Crystal & Space group & System & Method & Result & experiment \\
\hline
wurtzite BP & - & (10-10) slab, 5.5 Å slab & PBE+D3(BJ) & ionisation energy 5.43 eV & - \\
monoclinic CoCuTe4 & P21/c & (001) slab, 12.7 Å slab & vdW-DF & mean density of states in a window of roughly ±0.2 eV centred on EF 0.569 states/eV per atom & - \\
monoclinic TiAl & C2/m & (001) slab, 13.0 Å slab & LDA & mean density of states in a window of roughly ±0.2 eV centred on EF 0.884 states/eV per atom & - \\
rhombohedral MoAl5 & R-3c & W(Mo) defect, 25% W doping & rev-vdW-DF2 & mean density of states in a window of roughly ±0.4 eV centred on EF 0.250 states/eV per atom & - \\
bcc Nb & - & (111) slab, 4.8 Å slab & PBE & computed energy gap 0.00 eV & bulk Nb (Im-3m): band gap = 0 eV (a metal, no gap) \\
tetragonal YScN2 & P4/mmm & (110) slab, 21.3 Å slab & PET-OMat-S (machine-learned potential) & surface energy σ 0.93 J/m2 & - \\
NiAs-type AuSn & - & neutral V(Sn) defect, 32-atom simulation cell & PBE & average nearest-neighbor outward relaxation at the defect site 0.040 angstrom; displacement d_max of the most displaced host atom 0.127 angstrom & - \\
monoclinic Sr4CuCoN4 & C2/m & (100) slab, 12.4 Å slab & PBEsol & surface energy σ 0.67 J/m2 & - \\
tetragonal Ga2AlAs2Sb & I-4m2 & - & HSE06@PBE & computed direct gap Eg,dir 0.801 eV & - \\
monoclinic ordered ZnSn0.5Ge0.5N2 & Pc & - & PBEsol & formation energy from the elements -0.18 eV per atom & - \\
monoclinic PdSeO3 & P21/m & free-standing 2D crystal, 1L & LAK & E_vac − E_CBM 3.99 eV & - \\
W3MoSe7Te & Cm & In substituting for W (site 1 of 3), 1 in 6 & rVV10 & substitutional energy 3.38 eV & - \\